Computed values

OH-covered a-SiO₂ with 4.1 OH nm⁻², reaction O-H* + SiHMe(OEt)2 → O-SiHMe(OEt)* + EtOH (first ligand exchange), 1.45 nm² cell | transition-state theory on ωB97M-V//r²SCAN+rVV10 with a CCSD(T) cluster correction (remark: r2SCAN+rVV10 missed its lab check on barriers; one patch of a glass that a learned potential made) | log10 of the rate constant in s⁻¹ from the adsorbed state at 100 °C: -4.5 | log10 of the rate constant in s⁻¹ from the adsorbed state at 200 °C: -0.9 | log10 of the rate constant in s⁻¹ from the adsorbed state at 300 °C: 1.5 | log10 of the rate constant in s⁻¹ from the adsorbed state at 400 °C: 3.2
clean amorphous InGaZnO₄ surface after O-to-S exchange at 0.9 sites per nm², 1.16 nm² cell | rev-vdW-DF2//r²SCAN+rVV10 (remark: one patch of a glass that a learned potential made) | change in vacuum level on surface modification, aligned to the potential in the slab interior: 0.07 eV
Mo(110) (clean surface), HfCl4 adsorbed on a full inhibitor layer of acetic acid (bound by AcOH → C2H3O* + O* + ½ H2; 3.9 per nm²), 1.54 nm² cell | transition-state theory on optB88-vdW//r²SCAN+rVV10 (remark: not checked against measurements; with estimated vibrations) | activation energy for molecular desorption from the Arrhenius equation at 250 °C: 1.58 eV | lg(k_des/s⁻¹), molecular desorption, T = 150 °C: -1.7 | lg(k_des/s⁻¹), molecular desorption, T = 250 °C: 1.9 | lg(k_des/s⁻¹), molecular desorption, T = 350 °C: 4.3
reaction Ru(CH2CHCHCH2)(PhEt)(g) + 8 CH3OH(g) → Ru(s) + 8 CO(g) + 12 CH4(g), PhEt: ethylbenzene | ωB97M(2) with measured sublimation enthalpies (remark: the same calculation in ωB97M-V missed its lab check) | change in enthalpy on reaction, ΔH, at 298 K: -3.61 eV